DFT results

HSEsol run on Al4Ga2Te3Se3, sheet (remark: doubtful) finished: VBM depth below vacuum = 5.84 eV
HSE06@PBE run on K2NaCl3(11-20) surface (P-3m1), thickness t = 4.3 Å finished: VBM depth below vacuum = 7.17 eV
PBEsol run on ordered Sc0.5In0.5N, slab cut parallel to the (110) plane, t_film ≈ 9 Å, surface ∥ parent {100}_cubic, outermost Sc → Al finished: VBM depth below vacuum = 4.37 eV
r2SCAN+D3(BJ) run on Sb2Se2Te (R-3m), sheet, 2 layers finished: VBM depth below vacuum = 5.36 eV